Calculated properties

According to the study of a defect (r2SCAN, against HSE06's band edges), interstitial H in Cu2ZnSiSe4 (I-42m) has a mid-gap defect formation energy in the most favourable chemical-potential limit of 1.93 eV.

At the the study of a defect (r2SCAN, against HSE06's band edges) level, a missing O atom in brannerite-type thorium titanate shows a mid-gap defect formation energy in the most favourable chemical-potential limit of -1.17 eV.

According to the study of a defect (r2SCAN, against HSE06's band edges), the H interstitial in Al₃InSb₄ (Pmc2₁, no. 26) has a mid-gap defect formation energy in the most favourable chemical-potential limit of 1.57 eV.

At the the study of a defect (r2SCAN, against HSE06's band edges) level, the Ru interstitial in hafnium germanate (I4₁/a, no. 88) shows a mid-gap defect formation energy in the most favourable chemical-potential limit of 5.38 eV and a formation energy of interstitial Ru at mid-gap, referenced to elemental Ru of 5.38 eV.

According to the study of a defect (r2SCAN, against HSE06's band edges, with one trapped carrier's self-interaction removed), Cu substituting for Zn in AlZnPSe (Pmn2₁, no. 31) has a mid-gap defect formation energy in the most favourable chemical-potential limit of 0.18 eV.

At the the study of a defect (r2SCAN+rVV10, against HSE06's band edges, with one trapped carrier's self-interaction removed) level, N substituting for O in C₈O₁₅S (P1, no. 1) shows a mid-gap defect formation energy in the most favourable chemical-potential limit of 2.16 eV.

At the the study of a defect (r2SCAN, against HSE06's band edges) level, the H interstitial in Zn₃HgTe₄ (I-42m, no. 121) shows a mid-gap defect formation energy in the most favourable chemical-potential limit of 1.81 eV.

According to the study of a defect (r2SCAN, against HSE06's band edges), the H interstitial in silver iodide (Pnma, no. 62) has a mid-gap defect formation energy in the most favourable chemical-potential limit of 2.10 eV.

At the the study of a defect (r2SCAN, against HSE06's band edges, with one trapped carrier's self-interaction removed) level, the Na interstitial in monoclinic zinc metasilicate pyroxene shows a mid-gap defect formation energy in the most favourable chemical-potential limit of 0.59 eV and a formation energy of interstitial Na at mid-gap, referenced to elemental Na of -0.98 eV.

According to the study of a defect (r2SCAN+rVV10, against HSE06's band edges), B substituting for C in GeSi₁₄C₁₅ (Cm, no. 8) has a mid-gap defect formation energy in the most favourable chemical-potential limit of 1.96 eV.

According to the study of a defect (r2SCAN+rVV10, against HSE06's band edges), O on N's site in ZnGaGeN3 (Cc) has a mid-gap defect formation energy in the most favourable chemical-potential limit of -0.08 eV.

According to the study of a defect (r2SCAN+rVV10, against HSE06's band edges, with one trapped carrier's self-interaction removed), P substituting for S in KAsS₂ (R-3, no. 148) has a mid-gap defect formation energy in the most favourable chemical-potential limit of 1.91 eV.

At the the study of a defect (r2SCAN+rVV10, against HSE06's band edges, with one trapped carrier's self-interaction removed) level, Y substituting for Th in SnTh₃O₇ (P4/nmm, no. 129) shows a mid-gap defect formation energy in the most favourable chemical-potential limit of 0.21 eV.

At the the study of a defect (r2SCAN, against HSE06's band edges) level, Fe on In's site in bixbyite In2O3 (Ia-3) shows a mid-gap defect formation energy in the most favourable chemical-potential limit of 0.61 eV.

According to the study of a defect (r2SCAN+rVV10, against HSE06's band edges), the H interstitial in Au₂BaSiSe₄ (I222, no. 23) has a mid-gap defect formation energy in the most favourable chemical-potential limit of 1.01 eV.

At the the study of a defect (r2SCAN+rVV10, against HSE06's band edges) level, the H interstitial in In₇AsP₆ (R3, no. 146) shows a mid-gap defect formation energy in the most favourable chemical-potential limit of 1.55 eV.

According to the study of a defect (r2SCAN, against HSE06's band edges, with one trapped carrier's self-interaction removed), In substituting for Sn in SnAgF₅ (C2/c, no. 15) has a mid-gap defect formation energy in the most favourable chemical-potential limit of 0.42 eV.

According to the study of a defect (r2SCAN, against HSE06's band edges, with one trapped carrier's self-interaction removed), P substituting for S in AlBe₂AgS₄ (I-4, no. 82) has a mid-gap defect formation energy in the most favourable chemical-potential limit of 1.09 eV.

At the the study of a defect (r2SCAN, against HSE06's band edges) level, the F interstitial in C-type scandia shows a mid-gap defect formation energy in the most favourable chemical-potential limit of 0.47 eV and a formation energy of interstitial F at mid-gap, referenced to elemental F of -2.67 eV.

According to the study of a defect (r2SCAN, against HSE06's band edges), the H interstitial in BeSi₃As₂ (Cmc2₁, no. 36) has a mid-gap defect formation energy in the most favourable chemical-potential limit of 1.83 eV.

According to the study of a defect (r2SCAN, against HSE06's band edges), interstitial H in RhP2O6 (C2/c) has a mid-gap defect formation energy in the most favourable chemical-potential limit of 1.59 eV.

At the the study of a defect (r2SCAN, against HSE06's band edges) level, interstitial F in Sc2MoO6 (P2/c) shows a mid-gap defect formation energy in the most favourable chemical-potential limit of 2.38 eV and a formation energy of interstitial F at mid-gap, referenced to elemental F of -0.76 eV.

According to the study of a defect (r2SCAN+rVV10, against HSE06's band edges, with one trapped carrier's self-interaction removed), P on Te's site in Mg3Cd2Be5Te10 (P1) has a mid-gap defect formation energy in the most favourable chemical-potential limit of 0.35 eV.

At the the study of a defect (r2SCAN+rVV10, against HSE06's band edges) level, the H interstitial in HgAg₂GeSe₂S₂ (C2, no. 5) shows a mid-gap defect formation energy in the most favourable chemical-potential limit of 0.88 eV.

At the the study of a defect (r2SCAN, against HSE06's band edges, with one trapped carrier's self-interaction removed) level, Li substituting for Mg in ZnMg₃O₄ (Cm, no. 8) shows a mid-gap defect formation energy in the most favourable chemical-potential limit of -0.77 eV.

According to the study of a defect (r2SCAN+rVV10, against HSE06's band edges), the H interstitial in SbSe₂ (Cmc2₁, no. 36) has a mid-gap defect formation energy in the most favourable chemical-potential limit of 1.05 eV.

At the the study of a defect (r2SCAN+rVV10, against HSE06's band edges) level, the H interstitial in Sn₄Se₃S (Pm, no. 6) shows a mid-gap defect formation energy in the most favourable chemical-potential limit of 1.41 eV.

According to the study of a defect (r2SCAN+rVV10, against HSE06's band edges), interstitial H in Ga3AlSb4 (P-43m) has a mid-gap defect formation energy in the most favourable chemical-potential limit of 1.90 eV.

At the the study of a defect (r2SCAN, against HSE06's band edges) level, Ni substituting for Cu in TaCu₃SeS₃ (R3m, no. 160) shows a mid-gap defect formation energy in the most favourable chemical-potential limit of 0.42 eV.

According to the study of a defect (r2SCAN, against HSE06's band edges), interstitial Ag in anatase TiO2 (I41/amd) has a mid-gap defect formation energy in the most favourable chemical-potential limit of 1.84 eV and a formation energy of interstitial Ag at mid-gap, referenced to elemental Ag of 1.84 eV.

At the the study of a defect (r2SCAN, against HSE06's band edges) level, C substituting for N in Al₃Ga₄Zn₃Ge₃N₁₃ (P2₁, no. 4) shows a mid-gap defect formation energy in the most favourable chemical-potential limit of 1.92 eV.

At the the study of a defect (r2SCAN+rVV10, against HSE06's band edges, with one trapped carrier's self-interaction removed) level, Zn substituting for In in In₂CdO₂Br₄ (P2₁/c, no. 14) shows a mid-gap defect formation energy in the most favourable chemical-potential limit of 1.74 eV.